DFT results

According to r2SCAN+U, BeV4O8 [F-43m] has a formation energy of -2.44 eV per atom.
At the r2SCAN+rVV10 level, Ni(ClO4)2 [R-3] shows a formation energy of -0.19 eV per atom.
At the r²SCAN level, CoBeSi [Fdd2] shows a formation energy of -0.29 eV per atom.
At the r²SCAN level, CrPt3 [P63/mmc] shows a formation energy of -0.26 eV per atom.